When As2 P3 Se1 Y6 in C2/m is calculated with r2SCAN meta-GGA, the reflectivity (450 nm) is 34 %, the reflectivity (550 nm) is 33 %, the reflectivity (633 nm) is 33 % and the reflectivity (650 nm) is 33 %.
When La1 Ni2 Rh3 in P6/mmm is calculated with r2SCAN meta-GGA, the reflectivity (450 nm) is 61 %, the reflectivity (550 nm) is 68 %, the reflectivity (633 nm) is 68 % and the reflectivity (650 nm) is 69 %.